Calculated properties

crystal  system  method  remark  desorption energy of the gas-phase product [eV]
amorphous SiO2 with 1.4 free OH per nm²  etch step (*O)2SiF2 + HF(g) + H2O(g) → (*O)SiF3 + *OH + H2O(g) (HF breaking the Si-O back bond, with H2O as the proton's relay; once the site has reacted with 1 HF), at the Si that starts bonded to F at 1.58, F at 1.58, O at 1.59 and O at 1.60 Å, whose 1.60 Å bond breaks, 1.45 nm² cell  rev-vdW-DF2//r²SCAN+rVV10  not checked against measurements; a better way to the gas may need less; one patch of a glass that a learned potential made; one site of one small amorphous model; the surface is metastable, as it has a lower form  1.06